TaMoN$_{2}$ (space group Pmma, orthorhombic)
functional: r²SCAN
calculated density: 12.27 g/cm^3
average nearest-neighbor distance: 2.183 Å
lattice parameter a: 5.553 Å
lattice parameter b: 2.933 Å
unit-cell edge length c: 5.068 Å
average nearest-neighbor distance at the 6-coordinate Mo site: 2.188 Å

Ta$_{6}$W$_{5}$Nb (space group Immm, orthorhombic)
functional: r²SCAN
calculated density: 17.10 g/cm^3
average nearest-neighbor distance: 2.791 Å
lattice parameter a: 4.582 Å
lattice parameter b: 6.473 Å
unit-cell edge length c: 13.74 Å
average nearest-neighbor distance at the 8-coordinate Nb site: 2.822 Å

CrW3C2N2 (space group P-6m2)
functional: r²SCAN
calculated density: 13.81 g/cm^3
average nearest-neighbor distance: 2.141 Å
lattice parameter a: 2.857 Å
unit-cell edge length c: 11.15 Å
average nearest-neighbor distance at the 6-coordinate W site: 2.189 Å

Hf$_{2}$ZrV$_{3}$N$_{6}$ (space group P-62m, hexagonal)
functional: r²SCAN
calculated density: 9.214 g/cm^3
average nearest-neighbor distance: 2.148 Å
lattice parameter a: 5.073 Å
unit-cell edge length c: 5.538 Å
average nearest-neighbor distance at the 6-coordinate V site: 2.116 Å

Se$_{7}$O$_{6}$F$_{30}$ (space group R-3, rhombohedral)
functional: r2SCAN+rVV10
calculated density: 3.878 g/cm^3
average nearest-neighbor distance: 1.722 Å
lattice parameter a: 8.344 Å
unit-cell edge length c: 25.97 Å
average nearest-neighbor distance at the 6-coordinate Se site: 1.736 Å

C$_{2}$HgN$_{2}$S$_{2}$ (space group Cmce, orthorhombic)
functional: r2SCAN+D3(BJ)
calculated density: 3.948 g/cm^3
average nearest-neighbor distance: 1.422 Å
lattice parameter a: 6.255 Å
lattice parameter b: 11.87 Å
unit-cell edge length c: 7.177 Å
average S-site bond length (first coordination sphere): 1.617 Å
measured: C2HgN2S2 (C2/m): density = 3.7 g/cm³

Pb3SiSe (space group Imma)
functional: r²SCAN
calculated density: 7.879 g/cm^3
average nearest-neighbor distance: 2.908 Å
lattice parameter a: 7.435 Å
lattice parameter b: 9.310 Å
unit-cell edge length c: 8.874 Å
average Pb-site bond length (first coordination sphere): 2.989 Å

Ru7Ir (space group I4/mmm)
functional: PBEsol
calculated density: 13.88 g/cm^3
average nearest-neighbor distance: 2.664 Å
lattice parameter a: 3.775 Å
unit-cell edge length c: 15.11 Å
average Ru-site bond length (first coordination sphere): 2.779 Å